Calculated properties

A (11-20) slab of Ca₂Si₂SrZn₂ (#166) (t_film = 6.3 Å) was studied in r2SCAN+SOC, where its near-Fermi-level density of states (DOS, window half-width ≈ 0.2 eV) equals 0.506 states/eV per atom. MgLaIrGe2 (I-4m2) was studied in optB86b-vdW, where its near-Fermi-level density of states (DOS, window half-width ≈ 0.2 eV) equals 0.486 states/eV per atom. Within DFT-HSE06, a (100) slab of FeGeRh₂ (#139) (t_film = 5.9 Å) is found to have a near-Fermi-level density of states (DOS, window half-width ≈ 0.2 eV) of 0.354 states/eV per atom, a degree of spin polarisation around E_F of -17.76 % and a highest spin magnetic moment among all atomic sites of 3.607 μ_B. Within DFT-PBEsol, the (10-10) surface of CoNi2Zn (R-3m) (5.1 Å film) is found to have a near-Fermi-level density of states (DOS, window half-width ≈ 0.2 eV) of 1.229 states/eV per atom, a degree of spin polarisation around E_F of -61.76 % and a highest spin magnetic moment among all atomic sites of 1.876 μ_B.